Calculated properties

crystal	case	functional	remark	result
m-HfO2	Li_i–S_O complex	HSE06	some electrons of S_O–Li_i(-1) may be the host's own; some electrons of Li_i(-1) may be the host's own; a level of S_O–Li_i may be missing	binding energy Eb (S_O⁰ + Li_i⁻ ⇌ (S_O-Li_i)⁻, isolated defects minus complex) 0.43 eV
Ge	P_Ge–B_Ge complex	r²SCAN	-	binding energy Eb (B_Ge⁻ + P_Ge⁺ ⇌ (B_Ge-P_Ge)⁰, isolated defects minus complex) 0.21 eV